{"formula": "Sb2Se2Te", "case": "atomically thin sheet, +3% in-plane biaxial strain", "xc": "SevenNet-0 (machine-learned potential)", "remark": "without LO-TO splitting", "top zone-centre optical mode [1/cm]": 160}
{"formula": "TiIrAl2", "sg": "I4/mmm, no. 139", "xc": "SevenNet-0 (machine-learned potential)", "remark": "doubtful; without LO-TO splitting", "top zone-centre optical mode [1/cm]": 293}
{"formula": "CaMg2Bi2", "sg": "P-3m1, no. 164", "case": "-3% axial strain in the [11-20] direction", "xc": "SevenNet-0 (machine-learned potential)", "remark": "without LO-TO splitting", "top zone-centre optical mode [1/cm]": 190}
{"formula": "Mg2PCl", "sg": "R3m, no. 160", "case": "ε_biax = -1.2% in the (0001) plane", "xc": "MACE-MPA-0 (machine-learned potential)", "remark": "without LO-TO splitting", "top zone-centre optical mode [1/cm]": 394}